Crystal & Symmetry & Functional & Shear modulus (Hill average) [GPa] & Young's modulus (Hill average) [GPa] & Elastic constant C11 [GPa] & Elastic constant C12 [GPa] & Elastic constant C13 [GPa] & Elastic constant C33 [GPa] \\
\hline
HfMo₂N₃ & P3̄m1 & PET-OMat-S (machine-learned potential) & 97.84 & 264.0 & 411.2 & 212.8 & 250.2 & 373.6 \\